First-principles data

crystal, space group, case, method, remark, magnetic moment [Bohr magnetons per atom]
VHfSSe3, P3m1, spins ferromagnetic, PBE+D3(BJ), -, 0.2
Li3Cr2Fe2O8, C2/m, -, PBE+U, -, 1.0
Mn2HgSn, Pmmm, -, LDA, -, 0.0
CeCo3Ag2, P6/mmm, -, GGA-PBE, doubtful, 0.5